{"formula": "Rb2TlTb3S6", "sg": "C2/m", "xc": "DFT (PBEsol)", "shortest center-to-vertex distance in the Tl coordination polyhedron [angstrom]": 3.234, "maximum first-shell bond length around thallium [angstrom]": 3.234}
{"formula": "In2KTlO2", "sg": "Cm, #8", "xc": "r2SCAN meta-GGA", "shortest center-to-vertex distance in the Tl coordination polyhedron [angstrom]": 3.000, "maximum first-shell bond length around thallium [angstrom]": 3.855}